1. PbSnS2 in Pmmn, No. 59, (100)-oriented surface, 6.2 Å film: DFT-PBEsol E_surf 0.6 J/m2